Calculated properties

RuRh₃Pt₄ (P4/mmm), on the lattice of RuRh3Al4
functional: AM05
mean density of states in a window of roughly ±0.2 eV centred on EF: 1.307 states/eV per atom

TaRhAl (Imma), on the lattice of TaCuAl
functional: DFT-HSE06
mean density of states in a window of roughly ±0.2 eV centred on EF: 0.678 states/eV per atom